Simulation summary

- polar orthorhombic (Pca21) Hf0.5Zr0.5O2 with Y on 6.25% of the cation sites and compensating vacancies on 1.56% of the O sites, clamped to the polar phase's (111) plane at -1% biaxial strain, in its own lowest orientation, one quasi-random Hf15Zr15Y2O63 cell: r²SCAN+rVV10 effective coordination number of Y 6.4, mean bond length of Y 2.248 Å, effective coordination number of Hf 6.7, mean bond length of Hf 2.125 Å, effective coordination number of Zr 6.6, mean bond length of Zr 2.136 Å
- yttrium and tantalum co-doped tetragonal-phase HfO2 (P42/nmc), at 6.25% and 6.25% of cation sites, respectively, Hf28Y2Ta2O64 SQS supercell, one configuration, matched to the polar phase's (001) plane at 0% biaxial strain, own lowest-energy orientation: r²SCAN+rVV10 (remark: the tetragonal cell is distorted, and is tetragonal only on average) effective coordination number of Y 7.5, mean bond length of Y 2.303 Å, effective coordination number of Hf 6.5, mean bond length of Hf 2.126 Å, effective coordination number of Ta 5.1, mean bond length of Ta 1.959 Å
- HfO2:Y,Sc (P21/c monoclinic), Y on 3.12% and Sc on 3.12% of cation sites, compensating vacancies on 1.56% of O sites, unstressed, disorder represented by a single Hf30YScO63 quasirandom cell: r²SCAN+rVV10 effective coordination number of Y 6.7, mean bond length of Y 2.247 Å, effective coordination number of Hf 6.7, mean bond length of Hf 2.124 Å, effective coordination number of Sc 5.9, mean bond length of Sc 2.109 Å
- TiO2:Y,Li (rutile, 2 Y_Ti + 2 Li_i in 8 f.u.), lowest arrangement found, stress-free, space group Ima2: r²SCAN+rVV10 (remark: not checked against measurements) effective coordination number of Y 5.9, largest displacement of Y from its ideal site 0.10 Å, largest displacement of O from its ideal site 0.25 Å, mean bond length of Li 1.873 Å, shortest bond of Li 1.817 Å, effective coordination number of Li 3.8
- ZrO2 (polar orthorhombic Pca2₁) doped with Y on 6.25% of the cation sublattice and charge-balanced by vacancies on 1.56% of O sites, (001) film, equibiaxial strain 0%, one SQS realization, cell contents Zr30Y2O63: r²SCAN+rVV10 effective coordination number of Y 6.4, mean bond length of Y 2.261 Å, effective coordination number of Zr 6.6, mean bond length of Zr 2.144 Å, effective coordination number of O 3.4, mean bond length of O 2.148 Å
- tetragonal Hf0.5Zr0.5O2 in P42/nmc with Y at 6.25% and Sc at 6.25% of the cation sites and O vacancies at 3.12% of the O sites for charge neutrality, unstressed, disorder represented by a single Hf14Zr14Y2Sc2O62 quasirandom cell: r²SCAN+rVV10 effective coordination number of Y 7.8, mean bond length of Y 2.313 Å, effective coordination number of Hf 6.7, mean bond length of Hf 2.135 Å, effective coordination number of Zr 6.8, mean bond length of Zr 2.161 Å
- yttrium and tantalum co-doped tetragonal-phase Hf0.5Zr0.5O2 (P42/nmc), at 6.25% and 6.25% of cation sites, respectively, unstressed, disorder represented by a single Hf14Zr14Y2Ta2O64 quasirandom cell: r²SCAN+rVV10 effective coordination number of Y 7.7, mean bond length of Y 2.307 Å, effective coordination number of Hf 6.5, mean bond length of Hf 2.134 Å, effective coordination number of Zr 6.7, mean bond length of Zr 2.155 Å
- polar orthorhombic (Pca21) ZrO2 with Y on 12.5% of the cation sites, Ce on 6.25% of the cation sites and compensating vacancies on 3.12% of the O sites, stress-free, one quasi-random Zr26Y4Ce2O62 cell: r²SCAN+rVV10 (remark: the polar phase is strongly distorted) effective coordination number of Y 6.7, mean bond length of Y 2.279 Å, effective coordination number of Zr 6.5, mean bond length of Zr 2.144 Å, effective coordination number of Ce 7.5, mean bond length of Ce 2.319 Å